gaseous Ru(CH2CHCH2)2(C2H5)I | ωB97X-D3(BJ) | dipole moment: 5.57 D
gaseous Co(OC6H5)Cp | ωB97X-D3(BJ) (remark: a ground state's spin is unsure) | dipole moment: 2.99 D